Computed values

In2O3:Se (Ia-3, 6.25% of In sites, [Se] = 1.9×10²¹ cm⁻³), uncharged dopants in a regular array, each next to 6 oxygen atoms, r2SCAN lattice as before doping, point symmetry 1 at the dopant, SOC ignored / TASK on r²SCAN geometries (remark: not checked against measurements; another form is close in energy, and other methods may prefer it) / Se p level centre in the conduction band, measured from the valence-band maximum: 5.91 eV / bottom of the Se p level in the conduction band (above the valence band edge): 5.29 eV / upper edge of the Se p states within the conduction band, referred to the VBM: 6.73 eV / percentage filling of the Se-p level within the conduction band: 0.0 % / share on Se of the Se p level in the conduction band: 31 %